| Formula | Theory | Remark | E_seg relative to the same defect in bulk WSi2 (negative = bound) [eV] |
|---|---|---|---|
| diffusion of the pair of substitutional Al and a vacancy on Si sites along the (112)[1-10] symmetric tilt grain boundary in C11b WSi2 | PBEsol | not checked against measurements | -1.76 |